Computed values

HISS gives a near-interface As dangling-bond trap with Al, Ga and In back bonds (one of each) for Al$_{2}$O$_{3}$ on As-terminated In$_{0.5}$Ga$_{0.5}$As(001) (1.1 Å into the In0.5Ga0.5As from interface 1, the upper As-terminated (001) face of In0.5Ga0.5As against Al2O3, total charge +1, reaction: As-H + H on an anion → bare As + H2) (remark: one path at one site in one model; the bonds that change differ from those named; not checked against measurements) an energy of the initial configuration referenced to the lone neutral dangling bond, a free H$_{2}$ molecule and a hole at the In$_{0.5}$Ga$_{0.5}$As VBM of -0.73 eV, a transition-state energy relative to an isolated neutral dangling bond, gas-phase H$_{2}$ and a hole at the valence-band maximum of In$_{0.5}$Ga$_{0.5}$As of 0.52 eV and an energy of the final state with respect to the bare neutral dangling bond, a free H$_{2}$ molecule and a hole at the In$_{0.5}$Ga$_{0.5}$As valence band maximum of -0.43 eV.